First-principles data

Tl(0001) deposited on Na2O(111) by r2SCAN+rVV10 => spacing 2.71 Å